ordered In$_{0.25}$Ga$_{0.25}$Al$_{0.5}$Sb (space group R3m)
functional: r2SCAN
m$_h$* (harmonic average over directions): 0.112 m_e

MnGeO$_4$ (space group C2/m)
functional: rVV10
E$_{form}$: -1.67 eV atom⁻¹

TiSnTaSe$_6$ (space group P3m1)
functional: r2SCAN+rVV10
mean density of states in a window of roughly ±0.2 eV centred on E$_F$: 0.328 states/eV per atom
isotropic shear modulus μ (Hill approximation): 24.15 GPa
VRH Young's modulus: 59.71 GPa
second-order elastic constant C$_{11}$: 127.2 GPa
second-order elastic constant C$_{12}$: 31.40 GPa
second-order elastic constant C$_{13}$: 11.68 GPa

VPtS$_2$Te$_2$ (space group P2/m)
functional: r2SCAN+D3(BJ)
mass density: 6.942 g/cm^3
average nearest-neighbour interatomic distance: 2.492 Å
lattice parameter a: 6.046 Å
b: 3.415 Å
lattice parameter c: 6.586 Å
β (conventional cell): 95.92 deg